DFT results

MACE-MPA-0 (machine-learned potential) gives LaRu2AsSi [I4mm] a formation energy from the elements of -0.86 eV atom⁻¹.
DFT (PBEsol) gives TiRhCu4 [F-43m, #216] a formation energy from the elements of -0.18 eV atom⁻¹.
PET-OMAD-S (machine-learned potential) gives HfTiC [R3m, #160] (1/1 superlattice) a formation energy from the elements of -0.68 eV atom⁻¹.
rMS-RPBEl gives Ti2RhAu3 [P4mm, #99] a computed band gap of 0.00 eV.